Relaxed structures from a DFT study of Fe on Ga's site at the Sb core of the 90° Shockley partial in GaSb (F-43m)

They can include metastable forms and reference structures, such as a clean host or a free molecule. Learned potentials proposed many of the starting structures, and made any amorphous part.

The defect in the dipole's cell (FeGa287Sb288, net moment 3.1 μB), relaxed in r2SCAN:
576
Lattice="21.2393 -21.3152 0.0118 23.7565 21.3152 -0.032 0 0 17.3492" pbc="T T T"
Sb 22.111 -18.207 0.012
Ga 24.588 -17.308 0.012
Sb 16.957 -14.652 0.007
Sb 24.482 -14.65 0.008
Ga 19.466 -13.758 0.012
Ga 26.95 -13.715 0.002
Sb 11.88 -11.097 0.021
Sb 19.437 -11.093 0.008
Sb 26.92 -11.073 -0.001
Ga 21.947 -10.209 0.005
Sb 29.436 -7.555 -0.006
Sb 21.984 -7.547 0.006
Ga 24.493 -6.655 0.002
Ga 31.928 -6.683 0.015
Ga 9.307 -6.619 0.017
Ga 16.983 -6.647 0
Sb 39.214 -4.117 -0.011
Sb 9.216 -3.952 0.018
Sb 24.617 -3.994 0.001
Sb 31.996 -4.032 0.013
Ga 4.149 -3.1 0.018
Ga 19.658 -3.109 0
Ga 27.129 -3.092 -0.008
Sb 20.013 -0.461 0
Ga 1.225 0.45 0.033
Sb 38.309 3.028 -0.015
Sb 22.857 3.102 -0.004
Sb 15.518 3.232 -0.001
Ga 33.065 3.932 0.046
Ga 25.381 4.009 -0.006
Ga 40.804 3.997 -0.017
Ga 17.997 4.053 0
Sb 33.088 6.622 0.029
Sb 18.068 6.686 0.005
Sb 25.502 6.667 -0.003
Ga 28.025 7.549 0.001
Ga 35.623 7.521 -0.008
Ga 20.554 7.561 -0.003
Sb 13.123 10.184 -0.017
Sb 20.578 10.207 0.002
Sb 28.065 10.214 -0.002
Ga 15.609 11.047 0.024
Ga 23.064 11.107 -0.007
Ga 30.581 11.103 0.012
Sb 23.026 13.763 -0.009
Sb 30.557 13.773 -0.005
Ga 18.059 14.564 -0.009
Ga 25.517 14.657 -0.012
Sb 25.41 17.315 -0.018
Ga 20.403 18.18 -0.015
Sb 3.769 -0.445 0.098
Ga 8.597 0.434 0.078
Sb 15.583 13.682 0.065
Ga 34.494 -3.204 0.191
Ga 14.95 0.672 0.336
Sb 35.036 -0.621 0.658
Ga 12.659 0.662 1.337
Sb 37.634 -0.672 1.949
Sb 13.23 -3.859 2.004
Sb 11.875 3.153 2.024
Sb 30.626 -11.096 2.144
Ga 13.175 -6.549 2.095
Ga 15.859 -3.046 2.142
Sb 31.12 -0.493 2.115
Sb 23.733 -0.445 2.15
Ga 26.285 0.458 2.089
Ga 42.501 0.464 2.133
Ga 7.027 4.057 2.121
Ga 14.287 4.144 2.132
Ga 9.414 7.591 2.098
Ga 24.122 18.195 2.148
Sb 18.368 -18.199 2.171
Ga 20.86 -17.298 2.179
Sb 20.741 -14.644 2.175
Sb 28.184 -14.619 2.153
Ga 15.646 -13.803 2.177
Ga 23.235 -13.757 2.173
Sb 15.647 -11.111 2.17
Sb 23.196 -11.101 2.17
Ga 33.126 -10.282 2.159
Ga 10.623 -10.162 2.193
Ga 18.17 -10.211 2.179
Ga 25.686 -10.202 2.171
Sb 33.117 -7.656 2.163
Sb 25.717 -7.55 2.169
Sb 10.636 -7.463 2.18
Sb 18.212 -7.536 2.186
Ga 20.74 -6.659 2.177
Ga 28.212 -6.67 2.16
Sb 5.456 -3.964 2.195
Sb 20.868 -3.995 2.183
Sb 28.312 -4.014 2.16
Ga 38.014 -3.279 2.179
Ga 23.397 -3.095 2.166
Ga 30.808 -3.149 2.179
Ga 7.966 -3.02 2.23
Sb 16.412 -0.429 2.243
Ga 18.905 0.445 2.201
Ga 5.08 0.46 2.248
Sb 4.589 3.103 2.17
Sb 19.15 3.101 2.171
Sb 26.636 3.106 2.152
Ga 36.913 3.837 2.156
Ga 21.647 3.998 2.168
Ga 29.206 3.967 2.157
Sb 29.295 6.644 2.162
Sb 36.878 6.555 2.152
Sb 21.766 6.654 2.166
Sb 14.35 6.755 2.169
Ga 31.837 7.516 2.207
Ga 16.847 7.558 2.174
Ga 24.264 7.56 2.165
Sb 16.854 10.191 2.188
Sb 24.307 10.22 2.165
Sb 31.866 10.21 2.181
Ga 19.334 11.079 2.172
Ga 26.811 11.117 2.164
Sb 19.295 13.723 2.173
Sb 26.789 13.781 2.161
Ga 21.766 14.634 2.161
Ga 29.297 14.685 2.167
Sb 21.654 17.288 2.151
Sb 23.769 20.853 2.156
Ga 35.592 -6.807 2.273
Sb 34.268 3.001 2.273
Sb 35.565 -4.18 2.372
Sb 7.671 -0.357 2.413
Ga 33.587 0.406 2.599
Sb 12.669 -0.377 3.87
Ga 12.078 -2.974 4.226
Ga 29.883 0.446 4.233
Ga 38.662 0.44 4.201
Ga 10.671 4.106 4.223
Sb 22.116 -18.203 4.347
Ga 24.594 -17.304 4.35
Sb 16.962 -14.656 4.341
Sb 24.473 -14.654 4.342
Ga 19.472 -13.764 4.343
Ga 26.953 -13.766 4.336
Sb 19.443 -11.102 4.341
Sb 26.904 -11.12 4.335
Ga 14.391 -10.162 4.328
Ga 21.951 -10.216 4.339
Ga 29.387 -10.25 4.319
Sb 21.989 -7.556 4.338
Sb 29.383 -7.618 4.328
Sb 14.411 -7.466 4.302
Ga 31.884 -6.843 4.332
Ga 24.492 -6.657 4.335
Sb 31.885 -4.227 4.328
Sb 24.614 -4 4.33
Ga 19.623 -3.087 4.348
Ga 27.121 -3.106 4.324
Sb 27.391 -0.452 4.3
Sb 41.235 -0.467 4.253
Ga 1.242 0.459 4.326
Sb 15.437 3.101 4.277
Sb 22.87 3.102 4.333
Sb 38.309 3.085 4.313
Sb 8.2 3.228 4.323
Ga 17.924 3.982 4.333
Ga 25.395 4.005 4.323
Ga 40.829 3.997 4.305
Sb 18.036 6.636 4.341
Sb 10.652 6.736 4.253
Sb 25.517 6.67 4.327
Ga 20.527 7.527 4.334
Ga 35.627 7.501 4.331
Ga 13.127 7.6 4.336
Ga 28.04 7.563 4.325
Sb 13.117 10.223 4.34
Sb 20.564 10.178 4.335
Sb 28.089 10.237 4.327
Ga 23.049 11.091 4.334
Ga 30.611 11.15 4.338
Sb 23.014 13.748 4.33
Sb 30.621 13.839 4.329
Ga 25.504 14.643 4.326
Sb 25.388 17.3 4.319
Ga 20.413 18.197 4.317
Sb 11.881 -11.11 4.353
Ga 16.957 -6.61 4.352
Ga 9.39 -6.498 4.358
Sb 39.225 -4.084 4.368
Sb 17.049 -3.936 4.362
Sb 9.414 -3.786 4.359
Ga 4.117 -3.113 4.351
Sb 3.754 -0.454 4.351
Sb 19.991 -0.44 4.421
Ga 15.154 0.429 4.392
Ga 22.542 0.451 4.357
Sb 30.435 3.064 4.354
Sb 33.089 6.593 4.402
Ga 15.62 11.031 4.366
Sb 15.604 13.658 4.405
Ga 18.059 14.586 4.351
Ga 34.298 -3.287 4.54
Ga 33.06 3.893 4.455
Ga 8.786 0.661 4.684
Sb 33.804 -0.695 5.07
Ga 11.069 0.65 5.691
Sb 31.151 -0.668 6.262
Sb 37.672 -0.508 6.437
Ga 42.496 0.454 6.421
Sb 11.819 3.139 6.372
Ga 9.424 7.576 6.442
Sb 18.351 -18.207 6.513
Ga 20.847 -17.31 6.517
Sb 20.732 -14.652 6.517
Sb 28.182 -14.611 6.521
Ga 23.228 -13.768 6.515
Ga 15.698 -13.748 6.51
Sb 15.671 -11.075 6.494
Sb 23.186 -11.111 6.512
Sb 30.629 -11.102 6.486
Ga 10.624 -10.171 6.522
Ga 18.192 -10.199 6.508
Ga 25.676 -10.219 6.502
Ga 33.117 -10.25 6.521
Sb 25.698 -7.569 6.506
Sb 33.11 -7.624 6.529
Sb 10.636 -7.472 6.522
Sb 18.23 -7.535 6.503
Ga 20.754 -6.659 6.505
Ga 28.192 -6.709 6.5
Ga 13.17 -6.554 6.492
Sb 28.257 -4.066 6.503
Sb 5.43 -3.996 6.509
Sb 20.882 -4 6.501
Sb 13.219 -3.861 6.48
Ga 30.748 -3.27 6.48
Ga 37.966 -3.174 6.511
Ga 23.41 -3.101 6.502
Ga 7.927 -3.046 6.507
Sb 23.756 -0.453 6.514
Ga 26.265 0.476 6.491
Sb 4.587 3.117 6.509
Sb 19.125 3.09 6.506
Sb 26.619 3.121 6.501
Ga 14.304 4.004 6.462
Ga 21.637 3.983 6.497
Ga 29.171 4.004 6.493
Ga 37.038 3.98 6.524
Ga 7.037 4.069 6.519
Sb 21.759 6.644 6.501
Sb 14.329 6.654 6.484
Sb 29.281 6.67 6.503
Sb 36.945 6.651 6.501
Ga 16.817 7.522 6.51
Ga 24.261 7.545 6.495
Ga 31.819 7.544 6.538
Sb 16.844 10.164 6.532
Sb 24.303 10.206 6.498
Sb 31.859 10.227 6.513
Ga 19.329 11.051 6.504
Ga 26.808 11.098 6.496
Sb 19.304 13.696 6.503
Sb 26.778 13.761 6.492
Ga 21.767 14.64 6.497
Ga 29.282 14.66 6.49
Sb 21.66 17.299 6.49
Ga 24.131 18.206 6.489
Sb 23.803 20.869 6.467
Ga 35.6 -6.803 6.58
Ga 15.813 -3.008 6.554
Sb 7.335 -0.43 6.612
Ga 18.678 0.448 6.581
Ga 4.854 0.456 6.556
Sb 34.516 3.058 6.632
Sb 35.569 -4.174 6.65
Sb 16.074 -0.348 6.737
Ga 35.243 0.484 6.949
Sb 11.067 -0.41 8.203
Ga 30.142 0.45 8.547
Sb 14.445 -7.516 8.639
Ga 11.717 -3.004 8.552
Sb 27.554 -0.455 8.595
Sb 41.387 -0.47 8.626
Ga 38.9 0.427 8.562
Sb 30.472 3.094 8.634
Ga 10.685 4.087 8.558
Sb 10.644 6.715 8.609
Ga 13.13 7.556 8.649
Sb 22.111 -18.206 8.689
Ga 24.588 -17.308 8.687
Sb 24.481 -14.651 8.683
Sb 16.965 -14.642 8.686
Ga 19.474 -13.753 8.688
Ga 26.949 -13.717 8.677
Sb 11.881 -11.1 8.695
Sb 19.44 -11.089 8.684
Sb 26.917 -11.075 8.674
Ga 14.403 -10.196 8.668
Ga 21.949 -10.207 8.681
Ga 29.411 -10.206 8.655
Sb 29.43 -7.561 8.67
Sb 21.984 -7.546 8.681
Ga 24.493 -6.655 8.677
Ga 31.922 -6.696 8.691
Ga 9.307 -6.618 8.69
Ga 16.983 -6.647 8.675
Sb 39.211 -4.106 8.656
Sb 9.216 -3.952 8.692
Sb 17.107 -3.985 8.669
Sb 24.615 -3.994 8.677
Sb 31.972 -4.046 8.693
Ga 4.151 -3.099 8.693
Ga 19.658 -3.109 8.675
Ga 27.126 -3.096 8.67
Sb 20.013 -0.461 8.675
Ga 1.23 0.451 8.709
Ga 22.528 0.454 8.658
Sb 8.264 3.112 8.658
Sb 22.855 3.102 8.67
Sb 38.339 3.055 8.685
Sb 15.517 3.232 8.674
Ga 33.077 3.907 8.746
Ga 25.379 4.009 8.668
Ga 40.835 4.01 8.667
Ga 17.996 4.053 8.674
Sb 33.095 6.604 8.695
Sb 18.068 6.686 8.68
Sb 25.501 6.668 8.67
Ga 35.627 7.517 8.672
Ga 20.554 7.558 8.671
Ga 28.022 7.55 8.673
Sb 13.124 10.184 8.659
Sb 20.579 10.204 8.676
Sb 28.064 10.215 8.671
Ga 15.611 11.044 8.7
Ga 23.065 11.106 8.667
Ga 30.58 11.106 8.681
Sb 15.585 13.68 8.742
Sb 23.028 13.762 8.665
Sb 30.556 13.776 8.667
Ga 18.058 14.569 8.66
Ga 25.519 14.657 8.663
Sb 25.413 17.315 8.656
Ga 20.405 18.179 8.659
Sb 3.772 -0.444 8.774
Ga 8.597 0.434 8.753
Ga 34.476 -3.258 8.867
Ga 14.95 0.672 9.011
Sb 34.993 -0.678 9.377
Ga 12.659 0.661 10.012
Sb 37.63 -0.663 10.608
Sb 13.23 -3.858 10.678
Sb 11.875 3.152 10.699
Sb 28.185 -14.619 10.828
Ga 23.236 -13.756 10.849
Sb 15.647 -11.11 10.846
Sb 23.197 -11.1 10.846
Sb 30.626 -11.096 10.82
Ga 33.126 -10.282 10.835
Ga 25.687 -10.202 10.847
Sb 33.116 -7.656 10.842
Sb 25.717 -7.55 10.845
Ga 28.211 -6.669 10.837
Ga 13.175 -6.549 10.769
Sb 28.311 -4.014 10.838
Ga 38.006 -3.28 10.844
Ga 23.397 -3.095 10.843
Ga 15.859 -3.046 10.817
Sb 31.116 -0.493 10.794
Sb 23.733 -0.445 10.826
Ga 26.285 0.459 10.769
Ga 42.508 0.466 10.817
Sb 4.59 3.103 10.845
Sb 19.15 3.101 10.846
Sb 26.635 3.108 10.823
Ga 21.647 3.997 10.842
Ga 29.205 3.971 10.832
Ga 7.027 4.057 10.796
Ga 14.287 4.144 10.807
Sb 29.293 6.648 10.832
Sb 36.879 6.557 10.835
Sb 21.766 6.653 10.841
Sb 14.35 6.755 10.844
Ga 9.415 7.591 10.774
Ga 16.847 7.557 10.849
Ga 24.264 7.56 10.84
Sb 24.307 10.22 10.839
Sb 31.865 10.214 10.846
Ga 19.335 11.078 10.843
Ga 26.812 11.116 10.838
Sb 19.296 13.722 10.84
Sb 26.79 13.78 10.835
Ga 21.768 14.633 10.834
Ga 29.298 14.685 10.841
Sb 21.657 17.286 10.824
Ga 24.124 18.194 10.822
Sb 23.774 20.853 10.832
Sb 18.374 -18.198 10.859
Ga 20.864 -17.297 10.859
Sb 20.742 -14.643 10.853
Ga 15.647 -13.802 10.856
Ga 10.623 -10.161 10.866
Ga 18.17 -10.211 10.855
Sb 10.636 -7.462 10.854
Sb 18.212 -7.536 10.861
Ga 20.74 -6.659 10.852
Sb 5.457 -3.964 10.87
Sb 20.868 -3.995 10.859
Ga 30.806 -3.148 10.867
Ga 7.966 -3.02 10.904
Sb 16.412 -0.429 10.917
Ga 18.905 0.445 10.876
Ga 5.082 0.46 10.924
Ga 36.917 3.839 10.853
Ga 31.834 7.523 10.868
Sb 16.855 10.19 10.864
Ga 35.593 -6.812 10.951
Sb 34.272 2.999 10.971
Sb 35.56 -4.184 11.059
Sb 7.672 -0.357 11.088
Ga 33.565 0.415 11.322
Sb 12.669 -0.377 12.545
Ga 12.078 -2.974 12.9
Sb 41.226 -0.474 12.92
Ga 38.638 0.411 12.929
Ga 29.892 0.45 12.92
Ga 10.671 4.105 12.898
Sb 10.652 6.735 12.928
Sb 22.119 -18.203 13.026
Ga 24.596 -17.303 13.026
Sb 16.956 -14.663 13.02
Sb 24.475 -14.653 13.018
Ga 19.467 -13.768 13.019
Ga 26.955 -13.763 13.011
Sb 11.881 -11.106 13.028
Sb 19.441 -11.104 13.017
Sb 26.907 -11.115 13.01
Ga 14.391 -10.16 13.004
Ga 21.949 -10.218 13.014
Ga 29.391 -10.243 12.995
Sb 21.989 -7.557 13.013
Sb 29.391 -7.609 13.005
Sb 14.412 -7.465 12.977
Ga 31.891 -6.826 13.01
Ga 24.492 -6.656 13.011
Ga 16.958 -6.609 13.027
Ga 9.39 -6.498 13.032
Sb 31.906 -4.207 13.011
Sb 39.227 -4.093 13.03
Sb 24.616 -3.999 13.007
Sb 17.049 -3.935 13.037
Sb 9.414 -3.787 13.034
Ga 4.117 -3.115 13.026
Ga 19.623 -3.086 13.023
Ga 27.123 -3.104 13.003
Sb 3.755 -0.455 13.026
Sb 27.399 -0.45 12.977
Ga 1.245 0.459 13.004
Ga 22.544 0.452 13.033
Sb 15.438 3.101 12.952
Sb 22.87 3.103 13.007
Sb 30.433 3.075 13.024
Sb 38.292 3.064 13.012
Sb 8.201 3.227 12.998
Ga 17.925 3.982 13.008
Ga 25.396 4.005 12.997
Ga 40.811 3.988 12.987
Sb 18.037 6.637 13.016
Sb 25.518 6.67 13.001
Ga 20.527 7.528 13.008
Ga 35.624 7.507 13.011
Ga 13.127 7.599 13.011
Ga 28.041 7.563 12.999
Sb 13.117 10.222 13.015
Sb 20.563 10.18 13.008
Sb 28.089 10.238 13.001
Ga 15.62 11.033 13.041
Ga 23.049 11.09 13.008
Ga 30.611 11.149 13.01
Sb 23.014 13.747 13.004
Sb 30.621 13.838 13.002
Ga 18.061 14.582 13.017
Ga 25.504 14.642 13
Sb 25.388 17.299 12.994
Ga 20.413 18.193 12.988
Sb 19.992 -0.44 13.097
Ga 15.154 0.429 13.066
Ga 33.045 3.94 13.131
Sb 33.078 6.623 13.062
Sb 15.603 13.659 13.084
Ga 34.31 -3.23 13.219
Ga 8.786 0.661 13.359
Sb 33.907 -0.628 13.786
Ga 11.069 0.649 14.366
Sb 31.198 -0.649 14.929
Sb 11.82 3.139 15.047
Sb 37.586 -0.572 15.113
Ga 42.486 0.447 15.094
Ga 14.305 4.004 15.137
Ga 9.425 7.576 15.116
Sb 23.798 20.868 15.138
Sb 18.345 -18.213 15.188
Ga 20.842 -17.312 15.192
Sb 20.73 -14.654 15.192
Sb 28.183 -14.61 15.196
Ga 15.681 -13.757 15.184
Ga 23.226 -13.768 15.189
Sb 15.666 -11.081 15.169
Sb 23.187 -11.111 15.186
Sb 30.629 -11.101 15.161
Ga 10.623 -10.168 15.197
Ga 18.187 -10.203 15.182
Ga 25.677 -10.216 15.177
Ga 33.117 -10.248 15.195
Sb 25.702 -7.566 15.18
Sb 33.112 -7.622 15.204
Sb 10.635 -7.47 15.197
Sb 18.228 -7.537 15.177
Ga 20.752 -6.66 15.18
Ga 28.196 -6.701 15.176
Ga 13.17 -6.554 15.167
Sb 28.27 -4.057 15.178
Sb 5.43 -3.998 15.185
Sb 20.882 -4.001 15.176
Sb 13.219 -3.86 15.155
Ga 30.76 -3.244 15.157
Ga 37.993 -3.189 15.183
Ga 23.409 -3.101 15.177
Ga 7.927 -3.047 15.182
Ga 15.813 -3.008 15.228
Sb 23.759 -0.453 15.189
Ga 4.854 0.455 15.232
Ga 26.27 0.475 15.169
Sb 4.589 3.117 15.185
Sb 19.127 3.09 15.181
Sb 26.618 3.12 15.176
Ga 36.95 3.945 15.195
Ga 21.638 3.984 15.172
Ga 29.168 4.005 15.168
Ga 7.038 4.069 15.194
Sb 21.76 6.646 15.176
Sb 36.931 6.633 15.177
Sb 14.329 6.654 15.159
Sb 29.281 6.671 15.178
Ga 16.817 7.523 15.185
Ga 24.263 7.545 15.17
Ga 31.817 7.551 15.214
Sb 16.843 10.165 15.207
Sb 24.303 10.206 15.173
Sb 31.858 10.233 15.188
Ga 19.329 11.054 15.178
Ga 26.809 11.097 15.171
Sb 19.301 13.698 15.176
Sb 26.778 13.761 15.167
Ga 21.765 14.639 15.171
Ga 29.283 14.656 15.165
Sb 21.657 17.297 15.164
Ga 24.128 18.205 15.162
Ga 35.596 -6.788 15.255
Sb 35.576 -4.161 15.324
Sb 7.335 -0.431 15.287
Ga 18.678 0.449 15.256
Sb 34.417 3.038 15.273
Sb 16.074 -0.348 15.411
Fe 35.275 0.566 15.679
Sb 11.067 -0.41 16.878
Ga 11.718 -3.004 17.227
Ga 30.16 0.448 17.201
Ga 38.864 0.389 17.209
Ga 10.686 4.087 17.233
Ga 14.402 -10.195 17.342
Ga 29.413 -10.201 17.329
Sb 14.445 -7.515 17.314
Sb 17.107 -3.984 17.344
Sb 27.565 -0.452 17.271
Sb 41.371 -0.473 17.294
Ga 22.528 0.454 17.332
Sb 8.264 3.111 17.333
Sb 30.467 3.097 17.31
Sb 10.644 6.715 17.283
Ga 13.131 7.556 17.323
